compound, symmetry, system, theory, work function Φ [eV]
Sr3Pd2Ag2Ge4, "Immm, No. 71", "(114) facet, outermost layer Ge, subsurface Ge and SrAg", DFT-r2SCAN, 3.45
Ti2GeSi, P21/m, "(012) surface, ending in TiGeSi over Ti", DFT-r2SCAN, 4.39
InRu2O6, "P-3m1, No. 164", "(20-21) facet, outermost layer 4 O, subsurface Ru2O2", DFT-r2SCAN, 5.47
μ-Nb6Co7, R-3m, "(01-12) surface, ending in Nb2Co2 over Co", DFT-r2SCAN, 4.19
G-phase Ti6Co16Si7, -, "(111) facet, outermost layer 3 Co, subsurface 3 Ti, 3 Co and Co", DFT-r2SCAN, 4.06
Pd5SnSi, "P4/mmm, No. 123", "(101) facet, outermost layer a half layer of Pd, subsurface Pd and Pd", DFT-r2SCAN, 4.48
Ba2F5, "Ibam, No. 72", "(010) facet, outermost layer a half layer of F, subsurface F and Ba", DFT-r2SCAN, 8.10
Sr8Mn2FeN8, "C2/m, No. 12", "(100) facet, outermost layer a half layer of Sr, subsurface SrN", DFT-r2SCAN, 2.45
marcasite-type iron diselenide, "Pnnm, No. 58", "(100) facet, outermost layer Se, subsurface Fe", DFT-r2SCAN, 5.40
Ti5N2, "C2/c, No. 15", "(301) facet, outermost layer Ti, subsurface Ti3N2", DFT-r2SCAN, 3.10
BaPd5, "P6/mmm, No. 191", "(10-11) facet, outermost layer BaPd2, subsurface Pd", DFT-r2SCAN, 3.34
Bi2Cu2O2TeSe, "P4mm, No. 99", "(101) facet, outermost layer Bi, subsurface Cu", DFT-r2SCAN, 3.55